Computed values

- NbSrF7 (space group No. 11): r²SCAN average QTAIM atomic volume of Sr 16.3 Å3, average QTAIM atomic volume of Nb 8.4 Å3, average QTAIM atomic volume of F 13.3 Å3